{"compound": "Cl abstraction from adsorbed SiClOC(CH₃)(CHC(CH₃)(O)), giving SiOC(CH₃)(CHC(CH₃)(O))* + Cl*, on Si-terminated NiSi₂(111)", "method": "optB88-vdW//rev-vdW-DF2", "remark": "not checked against measurements", "reaction energy (each species adsorbed separately) [eV]": -0.07}
{"compound": "bare Cu(111) slab", "system": "reaction [C4H9O3P]H* + RuO4 → [C4H9O3P]RuO3(OH)* at a full inhibitor layer of butylphosphonic acid (bound by BuPO3H2 → PC4H10O3* + ½ H2; 5.4 per nm²), less one molecule per cell,, 1.48 nm² cell", "method": "r²SCAN+rVV10", "remark": "not checked against measurements; the reference layer relaxed to a lower form", "reaction energy (from the separated reactants to the adsorbed products) [eV]": -2.40}
{"compound": "MgO(111) hydroxylated to 13.1 bridging OH per nm²", "system": "reaction OH* + MeSO3H → O3SMe* + H2O (surface group's replacement), 0.91 nm² cell", "method": "HSE06-D3(BJ)//r²SCAN+rVV10", "remark": "not checked against measurements", "reaction energy (from the separated reactants to the separated products) [eV]": -1.40, "reaction energy (from the separated reactants to the adsorbed products, before desorption) [eV]": -1.94, "desorption energy of the gaseous product [eV]": 0.54}
{"compound": "otherwise clean Si₀.₅Ge₀.₅(001)-(2×1) coherently strained to Si (−2.0% strain)", "system": "reaction SiCl2* → SiCl* + Cl* (decomposition of an adsorbed fragment; the group's Cl moves to a surface Si atom that is two bonds from its site) bridging the two atoms of one dimer (Si and Si), 2.36 nm² cell", "method": "rev-vdW-DF2//r²SCAN+rVV10", "remark": "not checked against measurements; one random arrangement of the alloy", "reaction energy [eV]": -0.14, "reaction energy (to the product, at the best site found) [eV]": -0.21}
{"compound": "reaction Ti(CH3CH(CH3)O)(NH)* → Ti(CH3CH(CH3)OH)N* on N/Ti-terminated TiN(100)", "method": "RPBE//rev-vdW-DF2", "remark": "this method puts whole depositions too far uphill", "reaction energy (each species adsorbed separately) [eV]": 1.70}
{"compound": "SiH₂N(CH₃)₂* → N(CH₃)₂* + SiH₂* step on the Si-terminated PtSi(011) surface, indexed with b < a < c", "method": "rev-vdW-DF2", "remark": "not checked against measurements", "reaction energy (each species adsorbed separately) [eV]": 0.15}
{"compound": "amorphous SiO2 with 4.1 OH per nm²", "system": "reaction [C6H4N3]* + Ru(EtCp)2 → EtCp* + [C6H4N3]Ru(EtCp) (Ru(EtCp)2 = bis(ethylcyclopentadienyl)ruthenium) at a full inhibitor layer of benzotriazole (bound by benzotriazole + OH* → C6H4N3* + H2O; 2.1 per nm²), less one molecule per cell,, 1.45 nm² cell", "method": "HSE06-D3(BJ)//r²SCAN+rVV10", "remark": "not checked against measurements; one patch of a glass that a learned potential made; the reference layer relaxed to a lower form; the separated products may be too high; the slab has a lower form", "reaction energy (from the separated reactants to the separated products) [eV]": 2.77}
{"compound": "Ru(0001) whose terrace holds 1.0 Br atoms per nm²", "system": "etch step *Ru + *Br → RuBr(g) (the Ru is an adatom, and takes Br from the terrace), 1.01 nm² cell", "method": "RPBE//r²SCAN+rVV10", "remark": "not checked against measurements; the open-shell product is less sure", "reaction energy (to the separated products) [eV]": 4.54, "desorption energy of the gaseous product (from its lowest adsorbed form found) [eV]": 4.70}
{"compound": "bare Mo(110) slab", "system": "reaction HfCpCl3 → C5H4Cl3Hf* + H* (by C-H scission; HfCpCl3 = trichloro(cyclopentadienyl)hafnium), 1.12 nm² cell", "method": "optB88-vdW//r²SCAN+rVV10", "remark": "not checked against measurements; other bonds change too", "reaction energy (from the separated reactants to the adsorbed products, with the surface annealed) [eV]": -3.04}
{"compound": "HCN* → CN* + H* on the Si/Ti-terminated C54-TiSi₂(131) surface (lattice parameters a < b < c)", "method": "optB88-vdW//rev-vdW-DF2", "remark": "not checked against measurements; the surface itself rearranges", "reaction energy (each species adsorbed separately) [eV]": 0.24}
{"compound": "CH₃O(ads) → CH₃(ads) + O(ads) on Al-terminated RuAl(100)", "method": "optB88-vdW//rev-vdW-DF2", "remark": "not checked against measurements", "reaction energy (each species adsorbed separately) [eV]": -0.78}
{"compound": "the reaction RhH* + H* → Rh* + H2* on Al/Rh-terminated RhAl(110)", "method": "rev-vdW-DF2", "remark": "this method puts whole depositions too far uphill", "reaction energy (each species adsorbed separately) [eV]": 0.48}